Computed values

At the PBEsol level, a thin (001)-oriented layer of Mo4Ta3 (slab thickness ca. 11 Å, Miller indices {100} in the underlying cubic lattice, W substitution at the outermost Mo positions) shows an electronic DOS in a window of about ±0.2 eV centered on the Fermi energy of 1.550 states/eV per atom.
At the r2SCAN level, the (001) surface of Co4CuSe8 in F-43m (9.8 Å film) shows an electronic DOS in a window of about ±0.2 eV centered on the Fermi energy of 0.599 states/eV per atom.
At the LDA level, tetragonal GaNi2Sc3(110) in P4/mmm, #123 (9.0 Å slab) shows an electronic DOS in a window of about ±0.2 eV centered on the Fermi energy of 0.726 states/eV per atom.
According to PBEsol, the (10-10) surface of Ru2Ir2CuAl3 in R-3m (6.1 Å film) has an electronic DOS in a window of about ±0.2 eV centered on the Fermi energy of 1.006 states/eV per atom.
According to r2SCAN+SOC, orthorhombic BNbW(001) in Cmcm, #63 (6.3 Å slab) has an electronic DOS in a window of about ±0.2 eV centered on the Fermi energy of 0.480 states/eV per atom.
At the vdW-DF2 level, tetragonal RuV7 in I4/mmm, #139 shows an electronic DOS in a window of about ±0.2 eV centered on the Fermi energy of 1.123 states/eV per atom.
At the PBEsol level, orthorhombic Ru5V7(010) in Cmmm, #65 (12.6 Å slab) shows an electronic DOS in a window of about ±0.2 eV centered on the Fermi energy of 0.887 states/eV per atom.
According to PBEsol, a thin (100)-oriented layer of Co2Sc2Zn (thickness ≈ 10 Å, indices referred to the ordered cell) has an electronic DOS in a window of about ±0.2 eV centered on the Fermi energy of 0.742 states/eV per atom.
At the r2SCAN level, orthorhombic Al2AuGaLa in Imm2, #44 shows an electronic DOS in a window of about ±0.2 eV centered on the Fermi energy of 0.248 states/eV per atom.
At the PBEsol level, hexagonal As2Hf6V(10-10) in P-62m, #189 (12.7 Å slab) shows an electronic DOS in a window of about ±0.2 eV centered on the Fermi energy of 0.934 states/eV per atom.
According to r2SCAN, cubic HfMgNiZn(110) in F-43m, #216 (8.9 Å slab) has an electronic DOS in a window of about ±0.2 eV centered on the Fermi energy of 0.568 states/eV per atom.
At the HSE06 level, tetragonal Al4RhRu3(110) in P4/mmm, #123 (4.2 Å slab) shows an electronic DOS in a window of about ±0.2 eV centered on the Fermi energy of 0.496 states/eV per atom.
At the SG4 level, monoclinic Nb2Ta2Ti(100) in C2/m, #12 (13.4 Å slab) shows an electronic DOS in a window of about ±0.2 eV centered on the Fermi energy of 1.370 states/eV per atom.
According to HISS, hexagonal titanium monoselenide(11-20) in P-6m2, #187 (10.1 Å slab) has an electronic DOS in a window of about ±0.2 eV centered on the Fermi energy of 0.180 states/eV per atom.
According to WC, tetragonal Au2Mg3Pt(110) in P4/mmm, #123 (9.0 Å slab) (remark: doubtful) has an electronic DOS in a window of about ±0.2 eV centered on the Fermi energy of 0.392 states/eV per atom.
At the PBEsol level, the (101) surface of ZrNbN in P4/nmm (9.1 Å film) shows an electronic DOS in a window of about ±0.2 eV centered on the Fermi energy of 0.880 states/eV per atom.